DFT results

Calculations on V$_{12}$Rh$_3$Pt [Pmmm, #47] with r2SCAN yield a color coordinate L* of 86, a CIELAB a* (+ red, − green) of 0.00, a CIELAB b* of 5 and a C*$_{ab}$ of 5.

With r2SCAN, we obtain for Ti$_8$C$_4$N$_3$ [C2/m, #12] a color coordinate L* of 72, a CIELAB a* (+ red, − green) of 4, a CIELAB b* of 7 and a C*$_{ab}$ of 8.

Calculations on SrMgRhZn [R3m, #160] with r2SCAN yield a color coordinate L* of 80, a CIELAB a* (+ red, − green) of 1, a CIELAB b* of -2 and a C*$_{ab}$ of 3.

Calculations on Ca2Zn6Sn3 [P-62m] with r2SCAN yield a color coordinate L* of 81, a CIELAB a* (+ red, − green) of -3, a CIELAB b* of -6 and a C*$_{ab}$ of 7.

Calculations on Mg3RhIn3 [P63/mmc] with r2SCAN yield a color coordinate L* of 84, a CIELAB a* (+ red, − green) of 1, a CIELAB b* of -3 and a C*$_{ab}$ of 3.

With r2SCAN, we obtain for Mg$_3$In$_5$Ga$_3$ [P$\bar{6}$2m, #189] a color coordinate L* of 95, a CIELAB a* (+ red, − green) of 0.00, a CIELAB b* of 2 and a C*$_{ab}$ of 2.

Calculations on BaMg6Al2 [P4/mmm] with r2SCAN yield a color coordinate L* of 87, a CIELAB a* (+ red, − green) of 2, a CIELAB b* of 0.00 and a C*$_{ab}$ of 2.

With r2SCAN, we obtain for NbAuZn$_2$ [P4/mmm, #123] a color coordinate L* of 77, a CIELAB a* (+ red, − green) of 4, a CIELAB b* of 0.00 and a C*$_{ab}$ of 4.

With r2SCAN, we obtain for TiRh [Cmcm] a color coordinate L* of 76, a CIELAB a* (+ red, − green) of 4, a CIELAB b* of -2 and a C*$_{ab}$ of 5.

With r2SCAN, we obtain for Cu2Ag7 [C2/m] a color coordinate L* of 94, a CIELAB a* (+ red, − green) of 0.00, a CIELAB b* of 14 and a C*$_{ab}$ of 14.

With r2SCAN, we obtain for LaPtAuCd$_2$ [I4mm, #107] a color coordinate L* of 77, a CIELAB a* (+ red, − green) of -4, a CIELAB b* of 13 and a C*$_{ab}$ of 13.

Calculations on Y$_2$FePtC [P4/mmm, #123] with r2SCAN yield a color coordinate L* of 75, a CIELAB a* (+ red, − green) of -2, a CIELAB b* of 2 and a C*$_{ab}$ of 3.